Computed values

Formula  Space group  Functional  Remark  Result
rhombohedral F7Tl3Zr  R3m  DFT (r2SCAN)  -  NN Zr–F separation 2.05 angstrom; NN Tl–F separation 2.70 angstrom
monoclinic Cu2F8Sc  C2/m  DFT (r2SCAN)  metallic, and in good metals electrons carry most of the heat  B/G ratio 2.31; longitudinal speed of sound 5.52 km/s; shear sound velocity 2.89 km/s; average acoustic velocity 3.23 km/s; Debye temperature 423 K; κL,min 1.2 W/(m·K)
tetragonal Ir6NbW  P4/mmm  DFT (r2SCAN)  -  absorption cross section per unit volume of a small sphere in water from 400 to 700 nm 6.1 μm²/μm³; absorption cross section per unit volume of a small sphere in water from 700 to 1350 nm 2.7 μm²/μm³
K2LaCeO4  P2/m  r2SCAN+U  -  calculated min. direct gap 1.35 eV
monoclinic HfPd3Sc  C2/m  DFT (r2SCAN)  -  interband part of Im ε(ω) at a photon energy of 3 eV 14; interband part of Im ε(ω) at a photon energy of 5 eV 12
orthorhombic Ba2Cr3La3O15Ti2  Cmmm  r2SCAN+U  -  mean Bader atomic volume of barium 20.1 Å^3; mean Bader atomic volume of lanthanum 17.7 Å^3; mean Bader atomic volume of chromium 7.2 Å^3; mean Bader atomic volume of titanium 6.7 Å^3; mean Bader atomic volume of oxygen 11.6 Å^3
triclinic C12H11Cl2N5O2  P-1  r2SCAN+rVV10  -  E_form -0.1 eV per atom
triclinic C16H11N3  P-1  hybrid DFT (HSE06)  -  calculated band gap Eg 2.5 eV
tetragonal BaIn2MgZn  I-4m2  DFT (r2SCAN)  -  principal component of the electric field gradient at the barium site 4.77 ×10²¹ V/m²; asymmetry parameter η of the Ba EFG tensor 0.00; absolute value of eQV_zz/h at the barium nucleus 27.2 MHz; highest nuclear quadrupole resonance frequency of barium 13.6 MHz; principal component of the electric field gradient at the magnesium site -0.74 ×10²¹ V/m²; asymmetry parameter η of the Mg EFG tensor 0.00
monoclinic C2KO6Yb  C2/c  r2SCAN shifted to the HSE06 gap  -  refractive index at 589 nm at 18° to the c axis 1.55; 589 nm refractive index along an indicatrix axis inclined at 38° to a 1.67; n (E ∥ b, λ = 589 nm) 1.70
CoPd2Te2  Ibam  hybrid DFT (HSE06)  -  highest Co on-site moment magnitude within atom-centered spheres 1.70 μ_B
LiAmCl4  I41/a  r2SCAN shifted to the HSE06 gap  -  n∞ 1.80; optical dielectric constant 3.25; index of refraction at 589 nm 1.84; Δn (long-wavelength limit) 0.046; optical birefringence at 589 nm 0.062; V-number 24
monoclinic K3NpPb2Te6  C2/m  r2SCAN+rVV10  -  D(EF) 0.39 per eV per atom
monoclinic Cl8Pb2Sn  C2/m  r2SCAN+rVV10  -  cell volume per atom 28 A^3/atom
tetragonal CuMgPd2  P4/mmm  DFT (r2SCAN)  -  NN Mg–Pd separation 2.64 angstrom; NN Pd–Cu separation 2.64 angstrom
monoclinic Li4O18  P21/c  DFT (r2SCAN)  -  energy above hull (E_hull) 93 meV/atom; atomization energy per atom 3.09 eV per atom; mass density 1.68 g/cm3
orthorhombic Ac4LiO8Pt  Cmmm  hybrid DFT (HSE06)  -  calculated min. direct gap 1.65 eV
frolovite (calcium metaborate tetrahydrate)  -  r2SCAN+rVV10  -  NN H–O separation 0.97 angstrom; NN B–O separation 1.46 angstrom; NN Ca–O separation 2.39 angstrom
monoclinic Bi4Ca3Sc2  C2/m  r2SCAN+rVV10  -  calculated band gap Eg 0.0 eV
rhombohedral PaPu3Rb3Se8  R-3m  r2SCAN+rVV10  -  electron DOS mass mde 17 m_0; effective density of states at the conduction band edge at 300 K 1.8e+21 per cm³; separation between the lowest conduction band and the next one of the same spin 0.01 eV; spin splitting between the conduction band edges 0.97 eV; valence band DOS mass 8.0 m_0; 300 K effective density of valence-band states NV 5.7e+20 per cm³
tetragonal AgGaHg2Te4  I-42m  hybrid DFT (HSE06)  -  calculated min. direct gap 0.61 eV; calculated band-gap energy (incl. SOC) 0.33 eV; calculated Eg^dir (with SOC) 0.33 eV
tetragonal Al4LaTa2  I4/mmm  DFT (r2SCAN)  -  real part of the dielectric constant at a wavelength of 633 nm 4.4; imaginary dielectric function ε2(633 nm) 19
orthorhombic Cd2F8HgSr  Pmmm  DFT (r2SCAN)  -  energy offset between the first and second valence bands 0.00 eV
monoclinic C4H8ClF2NO2  P21/c  r2SCAN+rVV10  -  calculated min. direct gap 5.22 eV
monoclinic AlNi3YZn  P2/m  DFT (r2SCAN)  -  aluminum 3p occupation number per atom 2.7; DOS-weighted average of E − EF over occupied Al 3p states -3.55 eV
orthorhombic AlBa2InTe5  Cmc21  r2SCAN + SOC  -  valence-band spin splitting 0.00 meV; k-linear spin-splitting coefficient of the valence band 0.08 eV Å; conduction band spin-splitting energy 15 meV
monoclinic AcFeLaN3  P21/m  DFT (r2SCAN)  -  magnitude of ms(Fe) with SOC 2.89 μ_B
tetragonal AsSiZr  P4/nmm  DFT (r2SCAN)  -  maximum ρλ over the transport axes 58.5 ×10⁻¹⁶ Ω m²
U2Re2C3  C2/m  DFT (r2SCAN)  -  uranium 6d occupation number per atom 2.7; uranium 5f occupation number per atom 2.8; DOS-weighted average of E − EF over occupied U 5f states -1.01 eV; rhenium 5d occupation number per atom 5.4; DOS-weighted average of E − EF over occupied Re 5d states -3.80 eV; carbon 2p occupation number per atom 3.0
Sb2O2(Se2O5)(SeO3)2  Pc  DFT (r2SCAN)  -  NN Se–O separation 1.63 angstrom; NN Sb–O separation 1.92 angstrom
tetragonal CsH4I2N  I41/amd  r2SCAN+rVV10  -  mean net atomic charge of Cs from Bader analysis 0.81 e; mean net atomic charge of N from Bader analysis -1.14 e; mean net atomic charge of H from Bader analysis 0.48 e; mean net atomic charge of I from Bader analysis -0.80 e
tetragonal Ni2RhW  I-4m2  DFT (r2SCAN)  -  principal component of the electric field gradient at the tungsten site -4.13 ×10²¹ V/m²; asymmetry parameter η of the W EFG tensor 0.00; principal component of the electric field gradient at the rhodium site -1.25 ×10²¹ V/m²; asymmetry parameter η of the Rh EFG tensor 0.00